When gaseous C2HCl3 (name: trichloroethylene) is calculated with G0W0@ωB97X-D3(BJ)//ωB97X-D3(BJ), the ionization energy of occupied level 1, counted from the highest, degenerate levels grouped is 9.7 eV, the ionization energy of occupied level 2, counted from the highest, degenerate levels grouped is 11.8 eV, the ionization energy of occupied level 3, counted from the highest, degenerate levels grouped is 12.4 eV, the ionization energy of occupied level 4, counted from the highest, degenerate levels grouped is 12.8 eV, the ionization energy of occupied level 5, counted from the highest, degenerate levels grouped is 13.0 eV and the ionization energy of occupied level 6, counted from the highest, degenerate levels grouped is 14.7 eV. We ran LC-ωPBE-D3(BJ)/SMD//B3LYP-D4 with no outer waters on [Fe(C₂H₄NO₂)(H₂O)₄]⁺(aq) + C₂H₄NO₂⁻(aq) ⇌ [Fe(C₂H₄NO₂)₂(H₂O)₂](aq) + 2 H₂O (ligand, in any protonation state: glycinate) (remark: the same calculation in ωB97M-V/SMD missed its lab check; the method's mean absolute error on like measurements is 10.4 log units) and found that its log K for binding at 25 °C is 10.9.